Computed values

Cu2Sb-type MnAlGe in P4/nmm, no. 129, (001) surface plane, 17.5 Å film by LDA -> electronic density of states near the Fermi level (within about 0.2 eV) 0.693 states/eV per atom, spin polarization near EF -38.61 %, maximum site-projected spin moment 1.820 μ_B